{"compound": "Ca5Zr3F22", "space_group": "P21212", "method": "HSE06", "computed VBM–CBM gap [eV]": 7.78}
{"compound": "NaSrBP2O8", "space_group": "Cc", "method": "r2SCAN", "E_form [eV per atom]": -2.70}
{"compound": "stannite Ag2ZnSnS4", "method": "DD-r²SCANH with spin-orbit coupling", "DD-r2SCANH minimum direct gap minus fundamental gap [eV]": 0.00}
{"compound": "B1 HfC", "method": "Ziman's formula (on r²SCAN's electron-phonon coupling, with PBEsol's spin-orbit correction)", "(1/ρ)(dρ/dT) of the phonon-limited resistivity at 300 K in r2SCAN with any SOC correction [% per K]": 0.508}
{"compound": "Y5Te7", "space_group": "C2/m", "method": "Meep, on r²SCAN+rVV10", "contrast for dense lines and spaces on the mask [%]": 95.1, "mask ΔBF between two pitches [nm]": 7.1}
{"compound": "AlMoO3", "space_group": "P21/c", "method": "r²SCAN+U", "remark": "without scattering by spins", "lattice thermal conductivity along the a axis at 300 K from the Boltzmann transport equation with r2SCAN+U [W m⁻¹ K⁻¹]": 14.36, "lattice thermal conductivity along the b axis at 300 K (BTE, r2SCAN+U) [W m⁻¹ K⁻¹]": 11.05, "κph ∥ c (300 K, BTE, r2SCAN with Hubbard U) [W m⁻¹ K⁻¹]": 12.99, "maximum directional κL at 300 K from the r2SCAN+U phonon Boltzmann transport equation [W m⁻¹ K⁻¹]": 14.44, "orientation-averaged κph at 300 K with all elements monoisotopic (Boltzmann transport, r2SCAN with a Hubbard U correction) [W m⁻¹ K⁻¹]": 13.13}
{"compound": "LaIrAs", "space_group": "I41md", "method": "r²SCAN, with independent particles", "thin-film extinction coefficient (k) at λ = 193 nm": 1.97, "193 nm refractive index (RI) of the film": 1.98, "thickness for OD 3 at 193 nm [nm]": 54}
{"compound": "TaSb3O8", "space_group": "Pc", "method": "r2SCAN", "modulus of rigidity (G) [GPa]": 70, "E [GPa]": 167}
{"compound": "Cu2MgSnTe4", "space_group": "I-42m", "system": "(101) surface", "method": "r2SCAN", "surface energy γ [J m⁻²]": 0.40}
{"compound": "NaTaN2", "space_group": "R-3m", "method": "r²SCAN with the gap of HSE06, with independent particles", "thin-film extinction coefficient (k) at λ = 532 nm": 0.00, "532 nm refractive index (RI) of the film": 3.02}
{"compound": "Gd2Si2O7", "space_group": "P21/c", "method": "Boltzmann equation in r²SCAN", "off-diagonal share of the lattice thermal conductivity at 300 K from r2SCAN Boltzmann transport [%]": 14.91, "r2SCAN BTE mode-averaged phonon linewidth normalized by frequency at 300 K [%]": 1.85}
{"compound": "spinel ZnMn2O4", "method": "r²SCAN+U", "frequency of the lowest-lying optic mode at the zone centre [cm⁻¹]": 128}
{"compound": "Ti2VC3", "space_group": "Immm", "method": "r2SCAN", "mean atomic volume [Å³ per atom]": 9.7}
{"compound": "LaPd2O4", "space_group": "I41/a", "system": "spin polarisation off", "method": "r2SCAN", "E_form [eV per atom]": -1.76}
{"compound": "orthorhombic BaI2", "space_group": "Pnma", "system": "(101) surface", "method": "r²SCAN+rVV10", "surface energy γ [J m⁻²]": 0.34}
{"compound": "Mg2TiO2(BO3)", "space_group": "Pbam", "method": "r2SCAN", "remark": "without scattering by spins", "r2SCAN-BTE κl ∥ a at 300 K [W m⁻¹ K⁻¹]": 8.46, "lattice thermal cond. κ_latt ∥ b (T = 300 K, r2SCAN, Boltzmann eq.) [W m⁻¹ K⁻¹]": 9.76, "κL,c(300 K) from DFT (r2SCAN) + phonon BTE [W m⁻¹ K⁻¹]": 23.39, "isotopically pure average lattice thermal conductivity at 300 K (r2SCAN, BTE) [W m⁻¹ K⁻¹]": 14.33, "lattice contribution to the thermal conductivity at 300 K, maximized over direction (Boltzmann equation, r2SCAN functional) [W m⁻¹ K⁻¹]": 23.39}